DFT results

When AlInSe₂S in C2/m is calculated with r2SCAN+rVV10, the V/N is 24.1 Å³ per atom.

When AuFe₃ in Pm3̄n is calculated with DFT-r2SCAN, the V/N is 13.7 Å³ per atom.

When ordered AlTe₀.₅S₂.₅ in P1 is calculated with r2SCAN+rVV10, the V/N is 24.3 Å³ per atom.

We ran DFT-r2SCAN on PtSiS in Pca2₁ and found that its V/N is 16.3 Å³ per atom.

When AlCoPt₂ in P4/mmm is calculated with DFT-r2SCAN, the V/N is 13.8 Å³ per atom.

When RuHgCu₂Se₄ in P2₁ is calculated with r2SCAN+rVV10, the V/N is 19.3 Å³ per atom.

We ran DFT-r2SCAN on Sc₂Ba₃P₄ in R3̄m and found that its V/N is 33.6 Å³ per atom.

We ran DFT-r2SCAN on Ni₃EuN₃ in Pmm2 and found that its V/N is 15.5 Å³ per atom.

We ran DFT-r2SCAN on TlGeSe₃ in P1 and found that its V/N is 29.6 Å³ per atom.

We ran DFT-r2SCAN on Be3(BO3)2 in R-3c and found that its V/N is 8.2 Å³ per atom.

We ran DFT-r2SCAN on Co₂Cu₂AgCaGe₂O₁₂ in Pnnn and found that its V/N is 9.4 Å³ per atom.

When TaLi₂O₃ in I4/mmm is calculated with DFT-r2SCAN, the V/N is 9.4 Å³ per atom.